- 3C-SiC, Si-site vacancy (VSi), 3C polytype, charge state +1, S = 1/2, approximately C_2v symmetry: r2SCAN on HSE06 geometries (remark: a lower, rearranged state exists; the state is in doubt; may be spin-contaminated) sum of C atomic spin populations 0.96 electrons, sum of Si atomic spin populations 0.04 electrons